Relaxed structures from a DFT study of SiMe3(NMe2) adsorbed on Si(100)-(2×1), with one Br on each dimer atom

They can include metastable forms and reference structures, such as a clean host or a free molecule. Learned potentials proposed many of the starting structures, and made any amorphous part.

A slab (Br8C5H31NSi57), relaxed in r2SCAN+rVV10 with the first 32 atoms held:
102
Lattice="10.8715 0 0 0 10.8715 0 0 0 32" pbc="T T F"
H 0.806 0.806 5.004
H 6.24 0.804 5
H 1.912 1.912 5.004
H 7.349 1.914 5
H 3.524 3.524 5.004
H 8.958 3.522 5
H 4.63 4.63 5.004
H 10.067 4.632 5
H 0.804 6.24 5
H 6.242 6.242 5.004
H 1.914 7.349 5
H 7.348 7.348 5.004
H 3.522 8.958 5
H 8.959 8.959 5.004
H 4.632 10.067 5
H 10.066 10.066 5.004
Si 0 0 5.927
Si 5.436 0 5.927
Si 2.718 2.718 5.927
Si 8.154 2.718 5.927
Si 0 5.436 5.927
Si 5.436 5.436 5.927
Si 2.718 8.154 5.927
Si 8.154 8.154 5.927
Si 4.077 1.359 7.286
Si 9.513 1.359 7.286
Si 1.359 4.077 7.286
Si 6.795 4.077 7.286
Si 4.077 6.795 7.286
Si 9.513 6.795 7.286
Si 1.359 9.513 7.286
Si 6.795 9.513 7.286
Si 8.132 0.022 8.644
Si 5.457 2.697 8.642
Si 10.85 2.739 8.643
Si 8.177 5.414 8.642
Si 2.696 5.457 8.644
Si 0.022 8.132 8.642
Si 5.415 8.175 8.643
Si 2.74 10.85 8.642
Si 1.36 1.358 9.921
Si 4.079 4.076 9.923
Si 6.797 6.795 9.92
Si 9.514 9.512 9.922
Si 6.794 1.361 10.078
Si 9.512 4.077 10.077
Si 1.358 6.796 10.077
Si 4.078 9.514 10.077
Si 0.002 0 11.243
Si 2.718 2.716 11.243
Si 5.44 5.437 11.242
Si 8.156 8.153 11.243
Si 5.435 0.002 11.475
Si 8.153 2.72 11.476
Si 10.87 5.436 11.474
Si 2.718 8.156 11.473
Si 9.577 1.292 12.722
Si 4.01 1.424 12.729
Si 1.427 4.014 12.719
Si 6.73 4.144 12.729
Si 4.141 6.728 12.716
Si 9.445 6.859 12.727
Si 6.863 9.45 12.722
Si 1.296 9.58 12.727
Si 2.208 0.51 13.94
Si 0.501 2.219 13.925
Si 4.925 3.229 13.929
Si 3.219 4.938 13.932
Si 7.642 5.946 13.94
Si 5.934 7.654 13.924
Si 10.37 8.656 13.932
Si 8.662 10.365 13.935
Br 8.152 0.008 16.037
Br 5.44 2.713 16.033
Br 10.845 2.756 16.017
Br 2.747 5.44 16.046
Br 8.148 5.455 16.049
Br 0.035 8.123 16.024
Br 5.402 8.197 16.016
Br 2.7 0.019 16.053
H 0.062 5.35 17.707
H 2.48 3.091 18.089
H 2.981 7.931 18.161
H 4.755 6.27 18.359
C 10.835 5.256 18.79
H 1.402 7.604 18.882
H 10.124 4.449 18.991
N 2.776 6.02 19.012
C 2.474 7.438 19.002
C 2.194 3.158 19.14
H 4.41 4.704 19.088
C 4.197 5.771 19.16
H 10.386 6.177 19.169
H 1.392 2.434 19.311
Si 1.606 4.872 19.599
H 3.046 2.841 19.746
H 2.796 7.945 19.925
H 4.593 6.14 20.119
C 1.397 4.965 21.46
H 0.656 4.244 21.815
H 1.066 5.958 21.774
H 2.337 4.751 21.975

A slab (Br8C5H31NSi57), relaxed in r2SCAN+rVV10 with the first 32 atoms held:
102
Lattice="10.8715 0 0 0 10.8715 0 0 0 32" pbc="T T F"
H 0.806 0.806 5.004
H 6.24 0.804 5
H 1.912 1.912 5.004
H 7.349 1.914 5
H 3.524 3.524 5.004
H 8.958 3.522 5
H 4.63 4.63 5.004
H 10.067 4.632 5
H 0.804 6.24 5
H 6.242 6.242 5.004
H 1.914 7.349 5
H 7.348 7.348 5.004
H 3.522 8.958 5
H 8.959 8.959 5.004
H 4.632 10.067 5
H 10.066 10.066 5.004
Si 0 0 5.927
Si 5.436 0 5.927
Si 2.718 2.718 5.927
Si 8.154 2.718 5.927
Si 0 5.436 5.927
Si 5.436 5.436 5.927
Si 2.718 8.154 5.927
Si 8.154 8.154 5.927
Si 4.077 1.359 7.286
Si 9.513 1.359 7.286
Si 1.359 4.077 7.286
Si 6.795 4.077 7.286
Si 4.077 6.795 7.286
Si 9.513 6.795 7.286
Si 1.359 9.513 7.286
Si 6.795 9.513 7.286
Si 8.132 0.022 8.644
Si 5.457 2.697 8.643
Si 10.85 2.74 8.641
Si 8.176 5.414 8.642
Si 2.696 5.458 8.644
Si 0.021 8.133 8.644
Si 5.414 8.176 8.641
Si 2.74 10.849 8.642
Si 1.359 1.359 9.919
Si 4.077 4.077 9.924
Si 6.795 6.795 9.919
Si 9.512 9.514 9.925
Si 6.795 1.36 10.079
Si 9.514 4.076 10.076
Si 1.358 6.796 10.078
Si 4.078 9.512 10.076
Si 0.001 0.004 11.244
Si 2.715 2.716 11.243
Si 5.438 5.439 11.242
Si 8.15 8.154 11.244
Si 8.156 2.719 11.475
Si -0.001 5.434 11.474
Si 2.72 8.155 11.474
Si 5.435 10.87 11.475
Si 9.579 1.296 12.729
Si 4.009 1.421 12.724
Si 1.427 4.013 12.723
Si 6.732 4.145 12.723
Si 4.141 6.728 12.722
Si 9.443 6.857 12.721
Si 6.858 9.447 12.728
Si 1.297 9.582 12.722
Si 2.21 0.508 13.941
Si 0.505 2.22 13.937
Si 4.93 3.224 13.919
Si 3.223 4.932 13.934
Si 7.645 5.943 13.94
Si 5.934 7.65 13.936
Si 10.368 8.656 13.919
Si 8.662 10.364 13.933
Br 5.469 2.688 16.012
Br 10.861 2.753 16.035
Br 8.16 5.443 16.045
Br 0.03 8.121 16.008
Br 5.402 8.166 16.034
Br 2.71 10.866 16.046
Br 8.163 10.864 16.042
Br 2.767 5.394 16.059
H 0.159 5.574 17.796
H 2.487 8.028 17.879
H 3.246 3.308 18.377
H 4.894 5.086 18.38
C 0.072 5.813 18.858
C 2.186 8.07 18.929
H 10.189 6.598 18.961
H 1.344 8.763 19.005
H 1.642 3.595 19.052
N 2.926 5.256 19.092
H 4.486 6.662 19.059
C 2.701 3.826 19.176
C 4.335 5.589 19.179
H 10.557 4.929 19.372
H 3.011 8.504 19.499
Si 1.7 6.385 19.581
H 3.035 3.404 20.136
H 4.78 5.284 20.139
C 1.516 6.494 21.444
H 0.738 7.207 21.727
H 1.246 5.525 21.873
H 2.447 6.818 21.917

A slab (Br8C5H31NSi57), relaxed in r2SCAN+rVV10 with the first 32 atoms held:
102
Lattice="10.8715 0 0 0 10.8715 0 0 0 32" pbc="T T F"
H 0.806 0.806 5.004
H 6.24 0.804 5
H 1.912 1.912 5.004
H 7.349 1.914 5
H 3.524 3.524 5.004
H 8.958 3.522 5
H 4.63 4.63 5.004
H 10.067 4.632 5
H 0.804 6.24 5
H 6.242 6.242 5.004
H 1.914 7.349 5
H 7.348 7.348 5.004
H 3.522 8.958 5
H 8.959 8.959 5.004
H 4.632 10.067 5
H 10.066 10.066 5.004
Si 0 0 5.927
Si 5.436 0 5.927
Si 2.718 2.718 5.927
Si 8.154 2.718 5.927
Si 0 5.436 5.927
Si 5.436 5.436 5.927
Si 2.718 8.154 5.927
Si 8.154 8.154 5.927
Si 4.077 1.359 7.286
Si 9.513 1.359 7.286
Si 1.359 4.077 7.286
Si 6.795 4.077 7.286
Si 4.077 6.795 7.286
Si 9.513 6.795 7.286
Si 1.359 9.513 7.286
Si 6.795 9.513 7.286
Si 8.132 0.023 8.642
Si 5.457 2.696 8.641
Si 10.851 2.739 8.644
Si 8.175 5.415 8.644
Si 2.695 5.458 8.642
Si 0.022 8.133 8.642
Si 5.414 8.176 8.643
Si 2.74 10.85 8.644
Si 1.36 1.36 9.925
Si 4.076 4.077 9.919
Si 6.795 6.796 9.923
Si 9.514 9.515 9.919
Si 6.794 1.36 10.076
Si 9.514 4.077 10.078
Si 1.359 6.796 10.076
Si 4.077 9.513 10.079
Si -0.001 -0.001 11.246
Si 2.721 2.72 11.246
Si 5.434 5.434 11.241
Si 8.156 8.157 11.24
Si 5.436 0.002 11.475
Si 8.152 2.718 11.474
Si 0.001 5.438 11.474
Si 2.717 8.154 11.475
Si 9.575 1.292 12.726
Si 4.013 1.426 12.729
Si 1.427 4.016 12.725
Si 6.731 4.146 12.721
Si 4.14 6.727 12.722
Si 9.445 6.861 12.719
Si 6.863 9.45 12.722
Si 1.294 9.578 12.728
Si 2.211 0.509 13.936
Si 0.503 2.217 13.926
Si 4.939 3.224 13.935
Si 3.227 4.93 13.94
Si 7.652 5.94 13.932
Si 5.943 7.647 13.919
Si 10.367 8.653 13.933
Si 8.661 10.364 13.939
Br 2.714 0.007 16.042
Br 5.474 2.712 16.034
Br 10.842 2.753 16.019
Br 2.726 5.435 16.048
Br 0.014 8.121 16.03
Br 5.407 8.179 16.012
Br 8.156 10.864 16.047
Br 8.132 5.474 16.052
H 5.707 5.559 17.99
H 7.996 7.98 17.957
H 10.536 5.005 18.169
H 8.898 3.197 18.274
H 10.149 6.572 18.88
N 8.616 5.145 19.01
C 10.023 5.496 19.006
C 7.831 7.964 19.037
H 7.347 3.475 19.067
C 8.411 3.714 19.111
C 5.74 5.702 19.072
H 5 6.466 19.328
H 6.997 8.638 19.253
H 5.415 4.773 19.546
H 8.716 8.384 19.521
Si 7.429 6.248 19.656
H 10.538 5.194 19.931
H 8.821 3.291 20.042
C 7.439 6.263 21.531
H 7.218 5.273 21.938
H 8.412 6.572 21.922
H 6.691 6.955 21.927

A slab (Br8C5H31NSi57), relaxed in r2SCAN+rVV10 with the first 32 atoms held:
102
Lattice="10.8715 0 0 0 10.8715 0 0 0 32" pbc="T T F"
H 0.806 0.806 5.004
H 6.24 0.804 5
H 1.912 1.912 5.004
H 7.349 1.914 5
H 3.524 3.524 5.004
H 8.958 3.522 5
H 4.63 4.63 5.004
H 10.067 4.632 5
H 0.804 6.24 5
H 6.242 6.242 5.004
H 1.914 7.349 5
H 7.348 7.348 5.004
H 3.522 8.958 5
H 8.959 8.959 5.004
H 4.632 10.067 5
H 10.066 10.066 5.004
Si 0 0 5.927
Si 5.436 0 5.927
Si 2.718 2.718 5.927
Si 8.154 2.718 5.927
Si 0 5.436 5.927
Si 5.436 5.436 5.927
Si 2.718 8.154 5.927
Si 8.154 8.154 5.927
Si 4.077 1.359 7.286
Si 9.513 1.359 7.286
Si 1.359 4.077 7.286
Si 6.795 4.077 7.286
Si 4.077 6.795 7.286
Si 9.513 6.795 7.286
Si 1.359 9.513 7.286
Si 6.795 9.513 7.286
Si 8.131 0.022 8.642
Si 5.458 2.697 8.642
Si 10.85 2.74 8.643
Si 8.176 5.415 8.644
Si 2.696 5.459 8.642
Si 0.022 8.132 8.642
Si 5.415 8.175 8.643
Si 2.74 10.85 8.644
Si 1.359 1.36 9.924
Si 4.078 4.079 9.919
Si 6.796 6.795 9.926
Si 9.512 9.513 9.919
Si 6.795 1.36 10.076
Si 9.513 4.077 10.079
Si 1.359 6.795 10.076
Si 4.078 9.512 10.078
Si 2.721 2.722 11.241
Si 5.436 5.435 11.245
Si 8.156 8.155 11.246
Si 10.869 10.87 11.241
Si 5.437 0.002 11.474
Si 8.153 2.718 11.476
Si 0.001 5.438 11.476
Si 2.717 8.153 11.474
Si 9.577 1.292 12.723
Si 4.01 1.424 12.719
Si 1.428 4.014 12.723
Si 6.73 4.142 12.728
Si 4.139 6.727 12.725
Si 9.449 6.861 12.729
Si 6.863 9.451 12.726
Si 1.295 9.581 12.72
Si 2.217 0.503 13.932
Si 0.509 2.211 13.92
Si 4.932 3.217 13.934
Si 3.225 4.928 13.94
Si 7.647 5.944 13.935
Si 5.939 7.652 13.926
Si 10.374 8.659 13.935
Si 8.663 10.366 13.941
Br 8.162 -0.001 16.048
Br 5.449 2.684 16.032
Br 10.849 2.743 16.014
Br 2.721 5.429 16.047
Br 8.152 5.442 16.041
Br 0.039 8.148 16.034
Br 5.405 8.186 16.02
Br 2.699 0.033 16.05
H 2.62 2.526 17.947
H 0.268 0.163 18.003
H 3.362 8.591 18.249
H 5.083 10.318 18.209
H 4.756 1.018 18.941
C 2.479 2.516 19.029
H 1.802 8.932 19
N 3.153 10.538 19.01
C 4.575 10.819 19.043
C 0.303 0.335 19.081
C 2.875 9.117 19.08
H 10.47 1.14 19.31
H 1.68 3.225 19.265
H 3.392 2.897 19.494
H 10.806 10.308 19.58
Si 2.014 0.818 19.657
H 3.235 8.66 20.015
H 5.054 10.475 19.973
C 2.037 0.84 21.532
H 3.024 1.111 21.915
H 1.32 1.563 21.931
H 1.779 10.733 21.944
